Crystal, System, Theory, Remark, Energy barrier [eV]
unpassivated Rh(111) surface, "reaction WCl4* → WCl3* + Cl* (further dissociation; following WCl5 → WCl4* + Cl*; the grafted W is bonded to four Rh of the surface), 0.99 nm² simulation cell", RPBE//r2SCAN+rVV10, not checked against measurements; its electronic state is in doubt; r2SCAN+rVV10's magnetism here may be an artefact, 0.26